Simulation summary

We ran LDA+SOC on Si2CGe (P63mc, #186) and found that its average DOS within approximately ±0.2 eV of the Fermi level is 0.175 states/eV per atom.
When RbNaHgF6 (P312, #149) is calculated with WC, the atomic volume is 20 Å³ per atom.